Computed values

Crystal, Space group, Method, Remark, Result
MgNi2Al, P4/mmm, GGA-PBEsol, -, "lowest Γ-point phonon frequency excluding acoustic modes (imaginary reported as negative) 171.1 cm-1; ρ_ab (phonon-limited, 300 K) 6.241 μΩ cm; ρ_ph(300 K) along c 6.527 μΩ cm; electron-phonon coupling parameter 0.219; mean free path of electrons at room temperature 15.83 nm"
InPd2Au, P4/mmm, TPSS, doubtful: it includes the strain energy of another functional's geometry, ΔH_f -0.45 eV/atom